Calculated properties

Formula	Symmetry	Case	Theory	Remark	Result
(0001) face of wurtzite-structure ZnO after hydroxylation, carrying 5.6 OH bridges per nm²	-	Si atom (bonded to 3 H, and to O of the surface) of intact adsorbed SiH4, areal coverage of 0.92 per square nanometer	r2SCAN+rVV10	the slab has an unscreened polarization field; at best metastable, as a reacted form is lower; a bond of the surface opens	shortest Si–H bond length 1.49 Å; maximum bond distance r_max(Si–H) 1.56 Å; bond length between adsorbate Si and surface O 1.69 Å; vertical distance above the highest heavy atom of the adsorbate-free surface 1.2 Å
HBr/Cu2O(111) (7.3 molecules nm⁻² adsorbed on the clean surface)	-	A = 1.24 nm² per surface cell	r2SCAN+rVV10	a rebuilt layer, which a real surface needn't reach	average Bader charge on added H atoms coordinated to 1 O 0.61 e; average H–O bond length of added H bonded to 1 O 0.975 Å
surface step Si2H6* → SiH3SiH2* + H* on the Ni termination of δ-Ni2Si(100) (cell axes b < a < c) covered beforehand with 5.7 CO per nm²	-	lateral cell area: 1.05 nm²	optB88-vdW//rev-vdW-DF2	the same calculation in rev-vdW-DF2 missed its lab check on clean surfaces' barriers; an adsorbate has partly split; it may split as it lands	energy barrier for the surface reaction from the adsorbed initial state 0.18 eV
polar Pca2₁ Hf0.5Zr0.5O2 containing Ho on 18.8% of cation sites together with compensating O-site vacancies on 4.69% of O sites	-	unstressed, one Hf13Zr13Ho6O61 special quasi-random structure, single-domain, long axis labelled 1, positive 3 along the polarization relative to the fluorite parent phase	r2SCAN+rVV10	not checked against measurements; the polar phase is strongly distorted; a more distorted form of the stress-free polar phase is lower; functionals disagree widely	piezoelectric stress constant e33 -0.14 C/m2
aqueous [TiCl4(OH)(H2O)]²⁻	-	octahedral, doublet	B3LYP-D4/C-PCM with no outer waters	-	d_min(Ti–Cl) 2.448 Å; longest bonded Ti–Cl distance 2.545 Å; d(Ti–OH) 1.896 Å; r(Ti–O_water) 2.282 Å
baddeleyite (zirconia)	-	Ag(Zr), charge 0, spin 1/2, about C1 symmetry, nucleus: O with 2 Zr at 2.08 to 2.12 Å and 1 O at 2.36 Å, with the most spin	HSE06	a lower, rearranged state exists	a_iso(¹⁷O) -44.3 MHz; anisotropic ¹⁷O hyperfine coupling constant b (A∥ = a + 2b) -119 MHz; ¹⁷O quadrupolar coupling constant C_Q -13.3 MHz; electric field gradient asymmetry parameter 0.26; ∫(ρ↑ − ρ↓) dV over the atom's Voronoi cell 0.787 electrons; s-orbital spin population in the atom's PAW sphere 0.011 electrons
HfSiO4	I41/amd	Ni on Hf's site, in its lowest form at each charge	HSE06	the supercell may bias an open shell's anisotropy; not checked against measurements	(-1/-2) charge transition level above the VBM at -1.5% hydrostatic volume change 1.771 eV; (-1/-2) charge transition level above the VBM at +1.5% hydrostatic volume change 1.519 eV; (-1/-2) charge transition level above the VBM at -2% biaxial strain in the (001) plane 1.812 eV; (-1/-2) charge transition level above the VBM at +2% biaxial strain in the (001) plane 1.512 eV; ε(-1/-2) − E_VBM for the lowest-energy orientation under [100] uniaxial stress at -1% strain 1.699 eV; ε(-1/-2) − E_VBM for the lowest-energy orientation under [100] uniaxial stress at +1% strain 1.621 eV
rutile magnesium fluoride	P42/mnm	Rh(Mg)	r2SCAN with HSE06 band edges	a further charge may be stable	lower limit of the stable charge states -1 e
sublimation Ga2(NHtBu)2(NMe2)4(s) → Ga2(NHtBu)2(NMe2)4(g)	-	hypothetical molecular crystal built by substitution into the Al analogue's structure, P21/c, 2 f.u. per primitive cell	rev-vdW-DF2	this method missed its lab check on differences between like compounds; this functional's sublimation energies depend on the pseudopotentials	ΔE_sub (static, no vibrations) 138.1 kJ mol⁻¹; estimated sublimation enthalpy ΔH_sub at 298 K (static ΔE_sub − 2RT) 133.1 kJ mol⁻¹; negative of the intermolecular contribution to the lattice energy (−U_inter) 139.4 kJ mol⁻¹; negative of the intramolecular strain energy in the crystal -1.3 kJ mol⁻¹
c-silicon	-	Ga(Si)-Zn(Si), μ_tot(q = 0) = 1 μB, μ_tot(q = -1) = 0 μB	HSE06	-	mass-weighted displacement ΔQ between charge states 0 and -1 1.05 amu^½ Å; largest atomic displacement between the 0 and -1 charge states 0.07 Å
tungsten mononitride	Pm-3m	In(i) diffusion	r2SCAN	-	Bader charge of In in the lowest-energy configuration 1.31 e; magnetic moment of the indium atom in the minimum-energy configuration 0 μB; defect relaxation volume in the ground state 13.0 Å³; nearest indium-nitrogen separation in the lowest-energy state 2.13 Å
AlN(10-10) slab with a single H adsorbed on every top-layer N and a single NH2 on every top-layer Al	-	band of the Al-N stretch of NH2 bonded to Al and Hf (one mode per cell) at the reacting site before the step N-H* + N-Hf(NH2)3* → (N)2Hf(NH2)2* + NH3 (earlier: HfCl4 binds at N-H and loses Cl as HCl, then NH3 replaces the grafted group's Cl with NH2, releasing HCl (three times)), A_cell = 0.9 nm²	r2SCAN+rVV10	not checked against measurements	infrared intensity per cell for polarization perpendicular to the surface 4.4 km/mol
gas-phase abstraction Rh(MeCp)(chd) + F → Rh(cyclo[C(CH2)CHCHCHCH])(chd) + HF	-	chd: 1,3-cyclohexadiene	r2SCAN-D4//ωB97X-D3(BJ)	the same calculation in ωB97M-V missed its lab check on activation energies	Δ‡H at 298 K (doublet PES, referenced to separated reactants) -194.1 kJ mol⁻¹
hydroxylated anatase TiO2(001), with 4.7 terminal OH per nm²	-	surface Ti atom (bonded to 6 O; 1.5 Å below the adsorbate-free surface's top heavy atom) beside intact adsorbed trisilylamine, coverage 0.78 per nm²	r2SCAN on r2SCAN+rVV10 geometries	the real surface's full reconstruction is left out; less sure, as electrons probably drifted into a level that the hole pulls down	final-state partial charge on Ti from Bader analysis, including the charge of the core hole 2.12 e
diffusion of the Al vacancy in bulk θ-CuAl2	-	-	RPBE	the same calculation in r2SCAN missed its lab check	migration barrier E_m 0.51 eV
periclase (magnesium oxide)	-	N(O)-Sc(Mg), charge 0, C4v symmetry, local vibrational mode: the only one, mainly a stretch of Sc-N	r2SCAN	-	proportion of the vibrational mode's kinetic energy localised on the nitrogen of the defect 0.68; fraction of the mode's kinetic energy on a Sc atom 2.00 Å from the defect's N atom 0.06; vibration angle of the defect's N atom from a ⟨100⟩ direction 0 deg
(0001) surface of LaF3	-	ligand transfer F* + SnCl4 → Cl* + SnFCl3, which hands Cl to a top La atom (originally bonded to 9 F), A = 1.33 nm² per surface cell	transition-state theory on HSE06-D3(BJ)//r2SCAN+rVV10	r2SCAN+rVV10 missed its lab check on barriers; a lower path may exist; the products lie above the transition state	lg(r/s⁻¹) per free surface site at 250 °C, starting from the gas at a pressure of 1 Torr 2.0; lg(r/s⁻¹) per free surface site at 350 °C, starting from the gas at a pressure of 1 Torr 1.6; log10(k/s⁻¹) from the adsorbed state at 150 °C -0.3; log10(k/s⁻¹) from the adsorbed state at 250 °C 2.1; log10(k/s⁻¹) from the adsorbed state at 350 °C 3.6
Hf(NH2)Cp2Cl2 adsorbed on Hf/N-terminated HfN(100)	-	-	rev-vdW-DF2	this method missed its lab check; an adsorbate's ring lies on the surface, and has nearly left its metal	ΔE_f (vs. Hf(s), CH4(g), HCl(g), NH3(g), H2(g)) 3.06 eV
dimolybdenum carbide	Pbcn	Pd(C)	optB86b-vdW on r2SCAN geometries	not checked against measurements	solution energy of Pd relative to bulk Pd and diamond 5.47 eV
beta-gallium oxide	-	Co(Ga), on Ga bonded to 6 O at 2.00 Å on average, magnetization 1 μB per cell at charge +1 and 0 μB per cell at charge 0	r2SCAN	the spin is unsure; a lower electronic state was found; such values missed their lab check	full width at half maximum of the emission band at 0 K for electron capture at charge +1 0.48 eV
transition state of the gas-phase ligand exchange Sn(N(CH3)2)4 + SiH2Cl2 → Sn(N(CH3)2)3Cl + SiH2ClN(CH3)2	-	reaction path with 2S+1 = 1	ωB97X-D3(BJ)	-	imaginary frequency magnitude 85 1/cm; net charge of the first reactant fragment from Hirshfeld population analysis 0.21 e
(101) surface of α-cristobalite SiO2 with a single-silanol density of 4.9 nm⁻²	-	surface O atom (bonded to H and Si, and to Ni of the adsorbate; donating an H bond to O; 0.3 Å below the adsorbate-free surface's top heavy atom) beside the adsorbed product of the step Ni(CO)4 → Ni(CO)3* + CO, areal coverage of 0.61 per square nanometer	PBEsol ΔSCF on r2SCAN+rVV10 geometries	its lab check passed, but had no case like this; the product may have lower forms	O 1s BE (vs. E_vac of the adsorbate-free surface, one-point calibration to experiment) 538.76 eV; ΔBE(O 1s) vs. the substrate peak 0.82 eV
Ge dangling bond (backed by three O) with added NH2 near the interface of GeO2 on Ge(001)	-	d_int = 3.6 Å (in a-GeO2, from interface #2)	HISS	one site in one model; a nearby site is lower; a lower state of another sort isn't counted; the site was built around H, so may be tight; a lower structure may be missing; not checked against measurements	energy released on binding a free NH2 radical (positive if bound), charge 0 throughout 3.75 eV; E_b relative to an isolated NH2 radical (positive if bound), E_F at midgap of Ge 3.75 eV
hexagonal gallium nitride	-	Li(Ga)-S(N), minimum-energy configuration at every charge state	r2SCAN	not checked against measurements	relaxation volume in charge state 0 11.1 Å³; rate of change of formation energy with (001) in-plane biaxial tensile strain at charge 0 -223 meV/%; lowest slope of formation energy vs. tensile strain among defect orientations, uniaxial stress along [100], charge 0 -101 meV/%; rate of change of the formation energy with uniaxial-stress tensile strain along [100], q = 0, highest value over orientations -63 meV/%
a-InGaZnO (In:Ga:Zn = 3:2:1)	-	O atom (bonded to 2 In and 1 Zn; to 2 In and 2 Zn without the defect; 1.73 Å from the defect) at interstitial H (charge -1; as a hydroxyl; nearest metals Zn at 2.2 Å, Zn at 2.4 Å, Zn at 2.5 Å, In at 3.0 Å and In at 3.1 Å)	LAK on r2SCAN geometries	such values missed their lab check; a learned potential made the glass; the structure isn't a minimum in HSE06; it may ionize in a larger cell; metals trap two of the electrons, and in HSE06 such forms are almost never as stable as charge +1	C_Q(¹⁷O) 2.42 MHz
solution-phase oxidation of the Ge-Ge linkage of GeH(GeH3)2-GeH3 (a molecular cluster representing germanium) by H2O2 together with HCl in water	-	3 more explicit waters, c(etchant) = 1 mol/L, etchant preassembled, oxidation in one step	ωB97M-V/SMD//B3LYP-D4	this method missed its lab check; probably too high, as this functional overestimates saddles with a long O-O bond; ωB97M-V's barriers for Ge and SiGe are far above those from measured etch rates	contribution of the gas-phase electronic energy to Δ‡G at T = 25 °C 86.4 kJ mol⁻¹; continuum solvation correction ΔΔG_solv to the free-energy barrier at 25 °C 13.3 kJ mol⁻¹; ΔZPE‡ at 25 °C -1.9 kJ mol⁻¹; ΔH‡_thermal (25 °C, excl. ZPE) 2.5 kJ mol⁻¹; entropy term (-TΔS) of the free energy barrier at 25 °C 50.6 kJ mol⁻¹
substitutional point defect Hf_B in an unsupported h-BN monolayer	-	-	r2SCAN+rVV10 + SOC	the conduction band edge is a weakly bound state; such values missed their lab check	transition level ε(1+/0) measured down from the CBM 3.83 eV
amorphous-phase GeSe2	-	reaction Ge-Se + HCl → Ge-Cl + H-Se of one molecule with one Ge-Se bond, transition state for attack on a representative 2.36 Å Ge–Se bond, attacked Ge coordinated by 4 Se, leaving Se by 2 Ge at 102° to that bond	r2SCAN+rVV10	a learned potential made the glass	Bader charge on the attacked Ge atom 1.01 e; q_Bader(leaving Se) -0.30 e; net Bader charge on the reacting molecule's Cl -0.58 e; QTAIM charge of the transferred H atom 0.18 e
the aqueous cleavage of the Si-O bond of Si(OH)3-OSi(CH3)3 (a cluster model of a silylated oxide or low-k film) by water	-	3 further explicit waters, in pure water, associative path	r2SCAN-D4/SMD//B3LYP-D4	this method missed its lab check; the change with temperature is unreliable	decadic logarithm of the Eyring–Polanyi rate per bond in s⁻¹ at 80 °C in neat water -1.4; decadic logarithm of the Eyring–Polanyi rate per bond in s⁻¹ at 160 °C in neat water -0.7
unsupported (111) nanosheet comprising 5 cationic layers of orthorhombic Pca21-Hf0.5Zr0.5O2	-	slab with 4 additional O per side in a 45 Å² cell forming surface peroxide, c as the polar axis, Hf planes alternating with Zr planes	r2SCAN on r2SCAN+rVV10 geometries	not checked against measurements	vacuum level difference between the polar faces (positive minus negative) -1.13 eV
the first intermediate in the aqueous cleavage of the Si-N bond of Si(CH2SiH3)(OH)2-NHSiH3 (a cluster model of SiCN) by F⁻ with NH4⁺	-	3 further explicit waters, etchant at 1 mol/L, its parts already together, associative path; at this point: adduct	ωB97M-V/SMD//B3LYP-D4	-	Si–N(leaving group) Wiberg bond index 0.75; IAO partial charge of the central Si 1.75 e; IAO charge q(N) of the leaving atom -1.17 e; WBI(Si–F, new bond) 0.36
clean Pt(111) surface	-	O atom (bonded to C, and to Pt of the surface; accepting an H bond from O) of intact adsorbed hexafluoroacetylacetone (enol), areal coverage of 0.94 per square nanometer	RPBE ΔSCF on r2SCAN+rVV10 geometries	not checked against measurements	core-level O 1s binding-energy shift (relative to O bonded to C in gaseous Hhfac, after adding the adsorbate-free surface's work function) -2.90 eV